Formula	Symmetry	System	Method	Half the trace of the surface stress tensor (tensile positive) [N/m]
Ag2AuSiS4	I-42m	(110) surface, ending in half a plane of Ag over S	r2SCAN	0.0